* rhombohedral Tl2LaTe2 in R-3m: a learned potential, which relaxed it where DFT didn't volume, as a learned potential alone relaxes it 35.49 Å³ per atom, formation energy, as a learned potential alone relaxes it -0.810 eV per atom, energy above rivals, as a learned potential alone relaxes it 203 meV per atom
* monoclinic Cs4CdP2 in C2/m: DFT-HSE06 theoretical least direct gap 1.41 eV
* hexagonal lanthanum oxide: a fit to the RPA's screening (on r2SCAN's bands) inverse range of the screening 1.41 Å⁻¹
* NiAs-type titanium monoantimonide in P6_3/mmc: isotropic Eliashberg theory in PBEsol superconducting temperature by isotropic Eliashberg theory 0.0 K
* tetragonal sodium orthovanadate in I-42m: DFT-HSE06 theoretical least direct gap 5.22 eV
* tetragonal KLi2F3 in I4/mmm: r2SCAN+rVV10 lowest optical vibration at Γ 111 cm⁻¹, highest vibration at Γ, with the longitudinal shift 645 cm⁻¹
* KNa7Be4I16 in Pm: DFT-r2SCAN volume 37 Å³ per atom
* cubic RaBa in Fd-3m: anisotropic Eliashberg theory in PBEsol superconducting temperature by anisotropic Eliashberg theory 0.0 K